When Si7C (space group No. 156) is calculated with TPSS (remark: doubtful: it includes the strain energy of another functional's geometry), the ΔE_mix vs. P63/mmc C and P63/mmc Si is 208.9 meV atom⁻¹.